the gas-phase dissociative ionization e⁻ + TeHPh → TeH + Ph⁺ + 2 e⁻ / ωB97M-V//ωB97X-D3(BJ) (remark: not checked against measurements) / Eth (thermochemical, 0 K) 10.72 eV
second transition state in the aqueous cleavage of the Sn-O bond of Sn(CH3)(OH)2-OSn(OH)2CH3 (a cluster model of a tin-oxo resist) by Cl⁻, 3 further explicit waters, etchant at 1 mol/L, a path on which the metal first binds the new group; at this point: Sn-O breaks / ωB97M-V/SMD//B3LYP-D4 / Sn–O(leaving group) Wiberg bond index 0.06 / IAO net charge q(Sn) of the central atom 1.74 e / charge of the departing O atom in the intrinsic atomic orbital basis -0.94 e
Ni(CH2CHCH2)Cp adsorbed on Ni/Si-terminated NiSi(111) / detailed balance with unit sticking on r2SCAN+rVV10//rev-vdW-DF2 (remark: the same calculation in rev-vdW-DF2 missed its lab check on binding energies) / lg(k_des/s⁻¹) at T = 200 °C -3.7 / lg(k_des/s⁻¹) at T = 300 °C 0.1 / lg(k_des/s⁻¹) at T = 400 °C 2.8
silicon (110) passivated with hydrogen except at the sites involved, reaction Si3H8(g) → Si3H7* + H* (dissociative adsorption) at two bonded surface atoms (bare Si and bare Si), 1.25 nm² supercell / r2SCAN+rVV10 (remark: not checked against measurements) / pre-reaction adsorption energy (negative = energetically favorable) -0.64 eV / ΔE_rxn (separated reactants → product) -2.52 eV
gaseous cyclo[C(CH2CH3)(SiCl3)CHCHCHCH] / PBE0-D3(BJ) / electric dipole moment 2.19 D / HOMO energy (E_HOMO) -6.83 eV / calculated HOMO/LUMO gap, ΔE(H-L) 5.60 eV / ZPE 383.7 kJ mol⁻¹ / standard molar entropy at 298 K 464 J/(mol K)
gas-phase reaction AlH2(OEt) → AlH2(OH) + C2H4 / PBE0-D3(BJ) / size of the imaginary frequency along the reaction coordinate at the transition state 1932 1/cm / C-H distance of the breaking bond at the TS 1.384 Å / O-C distance of the breaking bond at the TS 1.890 Å / length of the incipient O-H bond at the first-order saddle point 1.269 Å
ionizing electron–HfCl2(NH3) collision producing HfCl2 + NH3⁺ + 2e in the gas phase / PBE0-D3(BJ)//ωB97X-D3(BJ) (remark: not checked against measurements) / Eth (thermochemical, 0 K) 10.90 eV
GaN, titanium dopant on a gallium site, charge +1, atom: Ga with 4 N at 1.94 to 1.99 Å, 3.2 Å from the defect / r2SCAN ΔSCF (remark: such values missed their lab check, which had only other elements) / Ga 2p core-level shift relative to the perfect crystal 0.47 eV / Ga 2p initial-state CLS vs. defect-free bulk 0.50 eV / core-hole screening component of the gallium 2p XPS chemical shift vs. the defect-free crystal -0.03 eV